DFT results

Crystal	Symmetry	Case	Theory	Remark	Formation energy [eV]
As<sub>2</sub>GaSe<sub>3</sub>Y<sub>6</sub>	C2/m	neutral As on the Se site (AsSe) (site 1 of 2), 36-atom supercell, referenced to the pure elements	r2SCAN+SOC	doubtful: it includes the strain energy of another functional's geometry	0.6
AlCu<sub>6</sub>Mg	P-6m2	neutral missing Cu atom (VCu) (site 2 of 2), 24-atom supercell, referenced to the pure elements	r2SCAN meta-GGA	-	0.8
AgCaSr	I4mm	neutral missing Ca atom (VCa), 27-atom supercell, referenced to the pure elements	rMS-RPBEl	doubtful: it includes the strain energy of another functional's geometry	1.0
HfPd<sub>2</sub>Sr	P4/mmm	neutral Hf on the Pd site (HfPd), 32-atom supercell, referenced to the pure elements	DFT (PBEsol)	-	3.2
CNNbZr	P3m1	neutral native N interstitial (N<sub>i</sub>), 36-atom supercell, referenced to the pure elements	DFT (PBEsol)	-	2.6
SnTa<sub>3</sub>	P4/mmm	neutral Ta on the Sn site (TaSn), supercell size: 32 atoms, chemical potential limit: Ta-rich	HSE06 hybrid DFT	doubtful: it includes the strain energy of another functional's geometry	-0.1
GaInO<sub>6</sub>Sc<sub>2</sub>	R3	neutral missing In atom (VIn), 40-atom supercell, referenced to the pure elements	DFT (PBEsol)	-	7.9
RbKPtTe2	Imm2	neutral Rb vacancy, 40-atom cell, from the pure elements	DFT-LDA	doubtful: it includes the strain energy of another functional's geometry	2.8
CdMgSe<sub>3</sub>Zn	Cm	neutral Se on the Mg site (SeMg), 36-atom supercell, referenced to the pure elements	HSE06 hybrid DFT	doubtful: it includes the strain energy of another functional's geometry	4.5
Hf<sub>2</sub>NiSi<sub>3</sub>	Fmmm	neutral Si on the Ni site (SiNi), 36-atom supercell, referenced to the pure elements	DFT-LDA	doubtful: it includes the strain energy of another functional's geometry	3.1
WTi2SiC4	Pm	neutral Si interstitial, 32-atom cell, from the pure elements	DFT (PBEsol)	-	0.4
C<sub>2</sub>InSZr<sub>4</sub>	P-6m2	neutral missing Zr atom (VZr) (site 1 of 2), 32-atom supercell, referenced to the pure elements	HSE06 hybrid DFT	doubtful: it includes the strain energy of another functional's geometry	5.0